Simulation summary

## Pb$_3$Zn$_3$PoO$_6$(PO$_4$)$_2$ (P321)
r2SCAN shifted to the HSE06 gap results
direct absorption edge (α = 1 μm⁻¹): 3.60 eV
computed absorption edge offset above E$_g$: 0.09 eV
direct absorption edge (α = 10 μm⁻¹): 3.70 eV
linear absorption coefficient (direct transitions, 589 nm): 0.00 per μm
η$_{max}$ of an ideal 0.5 μm thick solar cell (direct transitions only): 0.9 %

## Y$_2$O(CN$_2$)$_2$ (C2/c)
r2SCAN shifted to the HSE06 gap results
direct absorption edge (α = 1 μm⁻¹): 4.99 eV
computed absorption edge offset above E$_g$: 0.25 eV
direct absorption edge (α = 10 μm⁻¹): 5.28 eV
linear absorption coefficient (direct transitions, 589 nm): 0.00 per μm
η$_{max}$ of an ideal 0.5 μm thick solar cell (direct transitions only): 0.0 %

## C$_{15}$H$_{13}$FO$_3$S (P-1)
r2SCAN+rVV10 shifted to the HSE06 gap results
direct absorption edge (α = 1 μm⁻¹): 4.52 eV
computed absorption edge offset above E$_g$: 0.07 eV
direct absorption edge (α = 10 μm⁻¹): 4.85 eV
linear absorption coefficient (direct transitions, 589 nm): 0.00 per μm
η$_{max}$ of an ideal 0.5 μm thick solar cell (direct transitions only): 0.0 %

## LiEuO$_2$ (Pnma)
r2SCAN shifted to the HSE06 gap results
direct absorption edge (α = 1 μm⁻¹): 3.64 eV
computed absorption edge offset above E$_g$: 0.35 eV
direct absorption edge (α = 10 μm⁻¹): 3.77 eV
linear absorption coefficient (direct transitions, 589 nm): 0.00 per μm
η$_{max}$ of an ideal 0.5 μm thick solar cell (direct transitions only): 0.8 %

## C$_{15}$H$_{14}$O$_4$S (P-1)
r2SCAN+rVV10 shifted to the HSE06 gap results
direct absorption edge (α = 1 μm⁻¹): 3.16 eV
computed absorption edge offset above E$_g$: 0.09 eV
direct absorption edge (α = 10 μm⁻¹): 3.56 eV
linear absorption coefficient (direct transitions, 589 nm): 0.00 per μm
η$_{max}$ of an ideal 0.5 μm thick solar cell (direct transitions only): 2.7 %

## Ca$_2$BiNbO$_6$ (Cmc2$_1$)
r2SCAN shifted to the HSE06 gap with spin–orbit coupling results
direct absorption edge (α = 1 μm⁻¹): 4.53 eV
computed absorption edge offset above E$_g$: 0.60 eV
direct absorption edge (α = 10 μm⁻¹): 4.90 eV
linear absorption coefficient (direct transitions, 589 nm): 0.00 per μm
η$_{max}$ of an ideal 0.5 μm thick solar cell (direct transitions only): 0.0 %

## Li$_2$HgS$_2$ (C2/m)
r2SCAN shifted to the HSE06 gap results
direct absorption edge (α = 1 μm⁻¹): 3.79 eV
computed absorption edge offset above E$_g$: 0.36 eV
direct absorption edge (α = 10 μm⁻¹): 4.33 eV
linear absorption coefficient (direct transitions, 589 nm): 0.00 per μm
η$_{max}$ of an ideal 0.5 μm thick solar cell (direct transitions only): 0.3 %

## K8Br5Cl3 (R-3m)
r2SCAN+rVV10 shifted to the HSE06 gap results
direct absorption edge (α = 1 μm⁻¹): 5.85 eV
computed absorption edge offset above E$_g$: 0.03 eV
direct absorption edge (α = 10 μm⁻¹): 6.72 eV
linear absorption coefficient (direct transitions, 589 nm): 0.00 per μm
η$_{max}$ of an ideal 0.5 μm thick solar cell (direct transitions only): 0.0 %

## Bi$_2$SiO$_5$ (bismuth metasilicate) (C2/c)
r2SCAN shifted to the HSE06 gap with spin–orbit coupling results
direct absorption edge (α = 1 μm⁻¹): 3.79 eV
computed absorption edge offset above E$_g$: 0.04 eV
direct absorption edge (α = 10 μm⁻¹): 3.98 eV
linear absorption coefficient (direct transitions, 589 nm): 0.00 per μm
η$_{max}$ of an ideal 0.5 μm thick solar cell (direct transitions only): 0.3 %

## La$_5$O$_4$(TeO$_3$)$_2$Cl$_3$ (C2/m)
r2SCAN shifted to the HSE06 gap results
direct absorption edge (α = 1 μm⁻¹): 5.18 eV
computed absorption edge offset above E$_g$: 0.31 eV
direct absorption edge (α = 10 μm⁻¹): 5.68 eV
linear absorption coefficient (direct transitions, 589 nm): 0.00 per μm
η$_{max}$ of an ideal 0.5 μm thick solar cell (direct transitions only): 0.0 %

## RbScP$_2$S$_6$ (Fdd2)
r2SCAN+rVV10 shifted to the HSE06 gap results
direct absorption edge (α = 1 μm⁻¹): 3.66 eV
computed absorption edge offset above E$_g$: 0.00 eV
direct absorption edge (α = 10 μm⁻¹): 3.69 eV
linear absorption coefficient (direct transitions, 589 nm): 0.00 per μm
η$_{max}$ of an ideal 0.5 μm thick solar cell (direct transitions only): 0.7 %

## NpO$_2$(CO$_3$) (Imm2)
r2SCAN+rVV10 shifted to the HSE06 gap results
direct absorption edge (α = 1 μm⁻¹): 5.16 eV
computed absorption edge offset above E$_g$: 1.61 eV
direct absorption edge (α = 10 μm⁻¹): 5.32 eV
linear absorption coefficient (direct transitions, 589 nm): 0.00 per μm
η$_{max}$ of an ideal 0.5 μm thick solar cell (direct transitions only): 0.0 %

## C$_5$H$_3$BrO$_2$ (Pna2$_1$)
r2SCAN+rVV10 shifted to the HSE06 gap results
direct absorption edge (α = 1 μm⁻¹): 3.87 eV
computed absorption edge offset above E$_g$: 0.26 eV
direct absorption edge (α = 10 μm⁻¹): 3.93 eV
linear absorption coefficient (direct transitions, 589 nm): 0.00 per μm
η$_{max}$ of an ideal 0.5 μm thick solar cell (direct transitions only): 0.1 %

## Li$_2$Fe(AsO$_4$)(CO$_3$) (P2$_1$/m)
r2SCAN+U shifted to the HSE06 gap results
direct absorption edge (α = 1 μm⁻¹): 4.06 eV
computed absorption edge offset above E$_g$: 0.41 eV
direct absorption edge (α = 10 μm⁻¹): 4.76 eV
linear absorption coefficient (direct transitions, 589 nm): 0.00 per μm
η$_{max}$ of an ideal 0.5 μm thick solar cell (direct transitions only): 0.2 %

## Na$_4$Zr$_5$O$_{12}$ (P-3m1)
r2SCAN shifted to the HSE06 gap results
direct absorption edge (α = 1 μm⁻¹): 4.96 eV
computed absorption edge offset above E$_g$: 0.96 eV
direct absorption edge (α = 10 μm⁻¹): 5.93 eV
linear absorption coefficient (direct transitions, 589 nm): 0.00 per μm
η$_{max}$ of an ideal 0.5 μm thick solar cell (direct transitions only): 0.0 %

## CsKI2 (R-3m)
r2SCAN+rVV10 shifted to the HSE06 gap results
direct absorption edge (α = 1 μm⁻¹): 4.96 eV
computed absorption edge offset above E$_g$: 0.03 eV
direct absorption edge (α = 10 μm⁻¹): 5.56 eV
linear absorption coefficient (direct transitions, 589 nm): 0.00 per μm
η$_{max}$ of an ideal 0.5 μm thick solar cell (direct transitions only): 0.0 %

## Y$_2$H$_2$BrCl$_3$ (P3m1)
r2SCAN+rVV10 shifted to the HSE06 gap results
direct absorption edge (α = 1 μm⁻¹): 5.13 eV
computed absorption edge offset above E$_g$: 0.01 eV
direct absorption edge (α = 10 μm⁻¹): 5.23 eV
linear absorption coefficient (direct transitions, 589 nm): 0.00 per μm
η$_{max}$ of an ideal 0.5 μm thick solar cell (direct transitions only): 0.0 %

## Al4SnSe7 (Pc)
r2SCAN+rVV10 shifted to the HSE06 gap results
direct absorption edge (α = 1 μm⁻¹): 3.44 eV
computed absorption edge offset above E$_g$: 0.23 eV
direct absorption edge (α = 10 μm⁻¹): 3.61 eV
linear absorption coefficient (direct transitions, 589 nm): 0.00 per μm
η$_{max}$ of an ideal 0.5 μm thick solar cell (direct transitions only): 1.4 %

## K$_2$Al$_2$O$_3$F$_2$ (C2/m)
r2SCAN shifted to the HSE06 gap results
direct absorption edge (α = 1 μm⁻¹): 6.86 eV
computed absorption edge offset above E$_g$: 1.03 eV
direct absorption edge (α = 10 μm⁻¹): 7.72 eV
linear absorption coefficient (direct transitions, 589 nm): 0.00 per μm
η$_{max}$ of an ideal 0.5 μm thick solar cell (direct transitions only): 0.0 %

## Fr$_2$Al$_2$Sb$_2$O$_7$ (P-3m1)
r2SCAN shifted to the HSE06 gap results
direct absorption edge (α = 1 μm⁻¹): 4.84 eV
computed absorption edge offset above E$_g$: 0.08 eV
direct absorption edge (α = 10 μm⁻¹): 4.93 eV
linear absorption coefficient (direct transitions, 589 nm): 0.00 per μm
η$_{max}$ of an ideal 0.5 μm thick solar cell (direct transitions only): 0.0 %

## CaRhIO$_6$ (P-31c)
r2SCAN shifted to the HSE06 gap results
direct absorption edge (α = 1 μm⁻¹): 3.69 eV
computed absorption edge offset above E$_g$: 0.24 eV
direct absorption edge (α = 10 μm⁻¹): 3.73 eV
linear absorption coefficient (direct transitions, 589 nm): 0.00 per μm
η$_{max}$ of an ideal 0.5 μm thick solar cell (direct transitions only): 0.6 %

## CrV$_2$Cl$_6$ (P-1)
r2SCAN+U+rVV10 shifted to the HSE06 gap results
direct absorption edge (α = 1 μm⁻¹): 3.23 eV
computed absorption edge offset above E$_g$: 0.06 eV
direct absorption edge (α = 10 μm⁻¹): 5.87 eV
linear absorption coefficient (direct transitions, 589 nm): 0.00 per μm
η$_{max}$ of an ideal 0.5 μm thick solar cell (direct transitions only): 1.9 %

## Rb$_3$CePm$_2$S$_6$ (C2/m)
r2SCAN+rVV10 shifted to the HSE06 gap results
remark: 4f levels left out
direct absorption edge (α = 1 μm⁻¹): 3.14 eV
computed absorption edge offset above E$_g$: 0.25 eV
direct absorption edge (α = 10 μm⁻¹): 5.31 eV
linear absorption coefficient (direct transitions, 589 nm): 0.00 per μm
η$_{max}$ of an ideal 0.5 μm thick solar cell (direct transitions only): 2.9 %

## Na$_2$HF (R-3m)
r2SCAN shifted to the HSE06 gap results
direct absorption edge (α = 1 μm⁻¹): 6.23 eV
computed absorption edge offset above E$_g$: 1.45 eV
direct absorption edge (α = 10 μm⁻¹): 6.27 eV
linear absorption coefficient (direct transitions, 589 nm): 0.00 per μm
η$_{max}$ of an ideal 0.5 μm thick solar cell (direct transitions only): 0.0 %